CsKCaCl4 (I4mm) was studied in r2SCAN+rVV10, where its mean atoms-in-molecules (AIM) charge on Cs equals 0.87 e, its mean atoms-in-molecules (AIM) charge on K equals 0.90 e, its mean atoms-in-molecules (AIM) charge on Ca equals 1.57 e and its mean atoms-in-molecules (AIM) charge on Cl equals -0.83 e. GaAl3As4 (P-43m) was studied in r²SCAN, where its mean atoms-in-molecules (AIM) charge on Ga equals 0.78 e, its mean atoms-in-molecules (AIM) charge on Al equals 2.08 e and its mean atoms-in-molecules (AIM) charge on As equals -1.75 e. Within r²SCAN, CaScGa2 (P4/mmm) is found to have a mean atoms-in-molecules (AIM) charge on Ca of 1.29 e, a mean atoms-in-molecules (AIM) charge on Sc of 1.41 e and a mean atoms-in-molecules (AIM) charge on Ga of -1.35 e. Within r²SCAN, V2Fe3Ru3 (R3m) is found to have a mean atoms-in-molecules (AIM) charge on V of 1.10 e, a mean atoms-in-molecules (AIM) charge on Fe of 0.17 e and a mean atoms-in-molecules (AIM) charge on Ru of -0.91 e. V2WCr3 (Cmmm) was studied in r²SCAN, where its mean atoms-in-molecules (AIM) charge on V equals 0.57 e, its mean atoms-in-molecules (AIM) charge on W equals -0.63 e and its mean atoms-in-molecules (AIM) charge on Cr equals -0.17 e. FrCu3SeS (P3m1) was studied in r2SCAN+rVV10, where its mean atoms-in-molecules (AIM) charge on Fr equals 0.83 e, its mean atoms-in-molecules (AIM) charge on Cu equals 0.28 e, its mean atoms-in-molecules (AIM) charge on Se equals -0.76 e and its mean atoms-in-molecules (AIM) charge on S equals -0.89 e. Within r²SCAN, K2AcIO6 (Fm-3m) is found to have a mean atoms-in-molecules (AIM) charge on K of 0.86 e, a mean atoms-in-molecules (AIM) charge on Ac of 2.33 e, a mean atoms-in-molecules (AIM) charge on I of 3.67 e and a mean atoms-in-molecules (AIM) charge on O of -1.29 e. Within r²SCAN, SrLa12Co6 (Im-3) is found to have a mean atoms-in-molecules (AIM) charge on Sr of 0.69 e, a mean atoms-in-molecules (AIM) charge on La of 0.65 e and a mean atoms-in-molecules (AIM) charge on Co of -1.33 e. Within r²SCAN, NiAuBi (F-43m) is found to have a mean atoms-in-molecules (AIM) charge on Ni of 0.02 e, a mean atoms-in-molecules (AIM) charge on Au of -0.51 e and a mean atoms-in-molecules (AIM) charge on Bi of 0.49 e. Within r2SCAN+rVV10, LiTlReCl6 (P-31c) is found to have a mean atoms-in-molecules (AIM) charge on Li of 0.91 e, a mean atoms-in-molecules (AIM) charge on Tl of 0.80 e, a mean atoms-in-molecules (AIM) charge on Re of 1.84 e and a mean atoms-in-molecules (AIM) charge on Cl of -0.59 e. CaRu6P4 (P-6m2) was studied in r²SCAN, where its mean atoms-in-molecules (AIM) charge on Ca equals 1.36 e, its mean atoms-in-molecules (AIM) charge on Ru equals 0.02 e and its mean atoms-in-molecules (AIM) charge on P equals -0.37 e. BaSrInWO6 (C2/c) was studied in r2SCAN+U, where its mean atoms-in-molecules (AIM) charge on Ba equals 1.58 e, its mean atoms-in-molecules (AIM) charge on Sr equals 1.64 e, its mean atoms-in-molecules (AIM) charge on In equals 1.99 e, its mean atoms-in-molecules (AIM) charge on W equals 2.85 e and its mean atoms-in-molecules (AIM) charge on O equals -1.34 e. Within r2SCAN+rVV10, C16H10ClNO2 (P-1) is found to have a mean atoms-in-molecules (AIM) charge on C of 0.19 e, a mean atoms-in-molecules (AIM) charge on H of 0.08 e, a mean atoms-in-molecules (AIM) charge on O of -1.19 e, a mean atoms-in-molecules (AIM) charge on N of -1.30 e and a mean atoms-in-molecules (AIM) charge on Cl of -0.23 e. Pt2B (Fddd) was studied in r²SCAN, where its mean atoms-in-molecules (AIM) charge on Pt equals -0.24 e and its mean atoms-in-molecules (AIM) charge on B equals 0.48 e. SrPt6Ga4 (P-6m2) was studied in r²SCAN, where its mean atoms-in-molecules (AIM) charge on Sr equals 1.42 e, its mean atoms-in-molecules (AIM) charge on Pt equals -0.71 e and its mean atoms-in-molecules (AIM) charge on Ga equals 0.70 e. Within r²SCAN, CaCrFeC2 (I-4m2) is found to have a mean atoms-in-molecules (AIM) charge on Ca of 1.41 e, a mean atoms-in-molecules (AIM) charge on Cr of 1.05 e, a mean atoms-in-molecules (AIM) charge on Fe of 0.56 e and a mean atoms-in-molecules (AIM) charge on C of -1.51 e.